Computed values

gaseous SnF3(OH), name: trifluoro(hydroxo)tin | binary-encounter-Bethe (BEB) theory on Hartree-Fock orbitals with an ωB97M-V threshold (remark: not checked against measurements) | peak electron-impact total ionization cross section (TICS) 7.07 Å² | electron ionization (EI) cross-section peak energy 111 eV
freestanding Hf₀.₅Zr₀.₅O₂ membrane with (101) faces and 5 cation layers, derived from the tetragonal P42/nmc polymorph, Miller indices referred to a 3.6 × 3.6 × 5.2 Å cell, alternating Hf and Zr planes, 2×1 supercell, clean surfaces | r2SCAN+rVV10 (remark: not checked against measurements) | surface stress component parallel to the 14.32 Å lattice vector (positive = tensile) 5.72 N/m | surface stress τ transverse to the 14.32 Å unit-cell edge (τ > 0 tensile) 4.90 N/m | magnitude of the surface shear stress along the 14.32 Å cell edge 0.04 N/m
gas-phase dissociative electron attachment e⁻ + BH2(NEtMe) → BH(NEtMe)⁻ + H | CCSD(T)//ωB97X-D3(BJ) (remark: not checked against measurements) | thermochemical onset at 0 K 4.54 eV
gas-phase dissociative electron attachment e⁻ + TeCl(OEt) → TeCl + OEt⁻ | r2SCAN-D4//ωB97X-D3(BJ) (remark: not checked against measurements) | thermochemical onset at 0 K 0.56 eV
amorphous Ta₂O₅ with 4.7 OH/nm², reaction Hf(NO3)4 → Hf(NO3)3* + NO3* (with one of the surface's OH pulled off it and onto the Hf), cell footprint 1.27 nm² | rev-vdW-DF2//r2SCAN+rVV10 (remark: not checked against measurements; one patch of a glass that a learned potential made; the slab has a lower form) | energy of the adsorbed products relative to the separated reactants -1.47 eV
second transition state in the aqueous oxidation of the Si-Si bond of SiH2(OH)-SiH3 (a cluster model of silicon) by H2O2, 3 further explicit waters, etchant at 1 mol/L, multistep oxidation; at this point: 2 H transfers | B3LYP-D4/C-PCM | silicon–silicon separation along the bond to the leaving group 2.355 Å | magnitude of the unstable-mode frequency 448 cm⁻¹
amorphous Zr₂Al₂O₇ network, reaction Zr-O + HF → Zr-F + H-O of one molecule with one Zr-O bond, one scissile bond of 2.22 Å chosen for a low-energy product, 7 O around the attacked Zr, 3 Zr around the leaving O at 87° and 104° to the scissile bond | r2SCAN+rVV10 (remark: a learned potential made the glass; other bonds change too; the molecule splits at another bond first) | zero-point energy correction to the reaction energy (relative to the free gas and the empty glass) 0.14 eV
dehydrated a-SiO₂ surface carrying free OH groups (1.4 per nm²) alongside strained, exposed Si atoms, C atom (in C2H6N; bonded to 3 H and N; one of 2 alike) of reacted ZrCp(NMe2)3 (split into C9H17N2Zr (on O) and C2H6N (on Si)), θ = 0.69 nm⁻² | r2SCAN ΔSCF on r2SCAN+rVV10 geometries (remark: its lab check passed, but had no case like this; one small patch, and a learned potential made the glass; the surface is metastable, as it has a lower form; other products may be lower) | E_B(C 1s) (adsorbate-free surface E_vac = 0, calibrated to one experimental line) 291.10 eV
free-standing (101) slab of polar orthorhombic (Pca21) ZrO₂ with 8 cation layers, in-plane lattice biaxially strained by -3%, c is the polar axis, negative face decorated with H⁺ and positive face with OH⁻, each at 1 per 35 Å² | HSE06 on r2SCAN+rVV10 geometries (remark: not checked against measurements; sensitive to the arrangement of H) | vacuum-level shift on going from the negatively to the positively polarised face -0.02 eV
bare AlN(0001̄)-2×2 surface with Al adatoms, reaction NH3(g) → NH2* + H* (dissociative adsorption; NH2 goes to the Al adatom and H to the N rest atom) at an adatom and the nearest rest atom (bare Al and bare N), cell cross-section 1.00 nm² parallel to the surface | transition-state theory on RPBE//r2SCAN+rVV10 (remark: r2SCAN+rVV10 missed its lab check on barriers) | log10 of the surface reaction rate constant in s⁻¹, starting from the adsorbed state, at 1100 °C 10.5 | log10 of the surface reaction rate constant in s⁻¹, starting from the adsorbed state, at 1350 °C 10.7 | log10 of the surface reaction rate constant in s⁻¹, starting from the adsorbed state, at 1600 °C 10.8
outward diffusive transport of hydrogen at the stepped (101̄5)-oriented Ru surface, 1.0 H atoms/nm², from the most stable subsurface site within 2.15 Å of the surface to the most stable surface site, tunneling neglected | r2SCAN+rVV10 + harmonic transition-state theory on rescaled rev-vdW-DF2 geometries and vibrations | log10 k (k in s⁻¹) at 200 °C 9.7 | log10 k (k in s⁻¹) at 300 °C 10.3 | log10 k (k in s⁻¹) at 400 °C 10.7
wurtzite AlN with B on 4.17% of the cation sites and Gd on 4.17% of the cation sites, stress-free, one quasi-random Al44B2Gd2N48 cell | PBEsol | basal-plane static dielectric constant at fixed strain 9.01 | ε_∥(0) for E ∥ c at fixed strain 10.43
substitutional Na on the W site in amorphous W₂N, averaged over the different sites | r²SCAN (remark: a learned potential made the glass) | Bader charge of Na 0.74 e | volume assigned to sodium by Bader partitioning of the charge density 6.6 Å³ | m_Na 0.0 μ_B | minimum interatomic distance to Na 2.43 Å
(1̄11) face of β-ZrF₄, ligand transfer F* + Si(CH3)4 → CH3* + SiF(CH3)3, which hands CH3 to a top Zr atom (originally bonded to 6 F), simulation cell with a 1.80 nm² cross-section parallel to the surface | transition-state theory on rev-vdW-DF2//r2SCAN+rVV10 (remark: r2SCAN+rVV10 missed its lab check on barriers) | log10 of the surface reaction rate constant in s⁻¹ at 150 °C, from the adsorbed state -10.9 | log10 of the surface reaction rate constant in s⁻¹ at 250 °C, from the adsorbed state -6.7 | log10 of the surface reaction rate constant in s⁻¹ at 350 °C, from the adsorbed state -3.8
one He atom on free-standing graphene with a ten-atom hole (two fused rings) whose 8 rim atoms each carry one H, physisorbed configuration | r2SCAN+rVV10 | M_tot (spin) 0.00 μ_B
reaction Mo(CH3NCH2)(N(CH3)2)* → Mo(N(CH3)2)* + CH3NCH2* on Mo(110) | harmonic transition-state theory on RPBE//rev-vdW-DF2 | log10 k_f(200 °C) in s⁻¹ 3.1 | log10 k_f(300 °C) in s⁻¹ 4.9 | log10 k_f(400 °C) in s⁻¹ 6.1 | log10 k_b (s⁻¹ per site, unit coverages) at 300 °C 8.5